Calculated properties

crystal	system	theory	sum of N atomic spin populations [electrons]	sum of O atomic spin populations [electrons]	sum of Zr atomic spin populations [electrons]
baddeleyite (ZrO2)	defect pair of a N dopant on an O site and a N dopant on an O site (NO–NO), S = 1/2 center of charge +1 and roughly C1 symmetry, on one O site coordinated by 3 Zr at 2.09 Å on average and another by 3 Zr at 2.09 Å on average	DD-PBE0 on HSE06 geometries	0.82	0.08	0.10